| Crystal | System | Functional | Remark | Core-level N 1s binding-energy shift (relative to N bonded to 3 C in gaseous NMe3) [eV] | Initial-state part of the N 1s shift (relative to N bonded to 3 C in gaseous NMe3) [eV] | Final-state (screening) part of the N 1s shift (relative to N bonded to 3 C in gaseous NMe3) [eV] |
|---|---|---|---|---|---|---|
| dehydrated amorphous SiO2 with strained, exposed Si sites and 1.4 free OH/nm² | N atom (bonded to 3 C, and to Si of the surface) of intact adsorbed NMe3, areal coverage of 0.69 per square nanometer | r²SCAN ΔSCF on r²SCAN+rVV10 geometries | not checked against measurements; one small patch, and a learned potential made the glass; the surface is metastable, as it has a lower form | 2.56 | 3.69 | -1.13 |